Simulation summary

Calculations on potassium neodymium vanadium oxide (K3NdV2O8) (P2_1/m, No. 11) with r2SCAN meta-GGA (remark: 4f levels left out) yield an energy above hull of 0.0 meV/atom and a density of 3.69 g/cm³.
Calculations on PrCuGe2 (Cmcm) with r2SCAN meta-GGA yield a width of hyperbolic range of 0.00 eV and a mean interband ε2 from 800 to 2500 nm of 40.
With r2SCAN+rVV10 shifted to the HSE06 gap, we obtain for K7O2I2Br (I4/mmm, No. 139) a refractive index at 589 nm (across c) of 1.73 and a refractive index at 589 nm (along c) of 1.74.
With r2SCAN meta-GGA, we obtain for BaAu2Al3 intermetallic (C2/m, No. 12) a colour CIELAB (L*) of 81, a colour CIELAB (a*) of 2, a colour CIELAB (b*) of 1 and a colour CIELAB (C*) of 3.
With HSE06 hybrid DFT, we obtain for BaScO5As (C2/c, No. 15) a theoretical band gap of 4.79 eV.
With r2SCAN meta-GGA, we obtain for VNi4Al3 intermetallic (P4/mmm, No. 123) a mean Bader basin volume (V) of 9.5 Å³, a mean Bader basin volume (Ni) of 16.6 Å³ and a mean Bader basin volume (Al) of 6.3 Å³.
With r2SCAN+rVV10, we obtain for strontium lanthanum gold selenide (SrLaAuSe3) (Cmcm, No. 63) a formation energy of -1.75 eV/atom.
With r2SCAN meta-GGA, we obtain for vanadium iron boride (VFeB3) (Cmcm, No. 63) a bulk modulus of 276 GPa.